DFT results

We ran r²SCAN on CaTaPd6 [P4/mmm, No. 123] (remark: doubtful) and found that its near-Fermi-level density of states (DOS, window half-width ≈ 0.4 eV) is 0.247 states/eV per atom.
We ran HSE06 on Sc4Hf4Bi3As [I4mm] and found that its near-Fermi-level density of states (DOS, window half-width ≈ 0.4 eV) is 0.572 states/eV per atom.
When a Cl-on-Se substitution (next to 1 Ge and 1 Sb) in GeSb3Se6 [P1, No. 1] (1 out of 18) is calculated with BEEF-vdW (remark: doubtful: the cells may differ in a second way, such as a distortion that only some of them made, so their differences needn't come from the stated change), the near-Fermi-level density of states (DOS, window half-width ≈ 0.4 eV) is 0.444 states/eV per atom.
When Ga substituting for Ti in CaTi2O4 [Cmcm] (1 in 12) is calculated with GAM, the near-Fermi-level density of states (DOS, window half-width ≈ 0.4 eV) is 0.491 states/eV per atom.
We ran MS1 on BaIr4Ge6 [I-42m, No. 121] and found that its near-Fermi-level density of states (DOS, window half-width ≈ 0.4 eV) is 0.246 states/eV per atom.
We ran PBEsol on Ba3NiSb2O9 [P-3m1, No. 164] and found that its near-Fermi-level density of states (DOS, window half-width ≈ 0.4 eV) is 0.271 states/eV per atom, its spin polarisation near the Fermi level is -69.00 % and its maximum atom-resolved spin moment is 1.572 μ_B.
When a neutral interstitial B atom in PdCuSn4 [Fmmm, No. 69] (24 atoms/cell) is calculated with BLYP, the near-Fermi-level density of states (DOS, window half-width ≈ 0.4 eV) is 0.418 states/eV per atom.
We ran r2SCAN+D3(BJ) on the neutral Pd vacancy (site 3 of 3) in V3Pd5 [Cmmm, No. 65] (32 atoms/cell) (remark: doubtful: the cells may be in different spin or electronic states, so their differences needn't come from the stated change) and found that its near-Fermi-level density of states (DOS, window half-width ≈ 0.4 eV) is 0.927 states/eV per atom and its total magnetic moment per cell is 20.44 μ_B.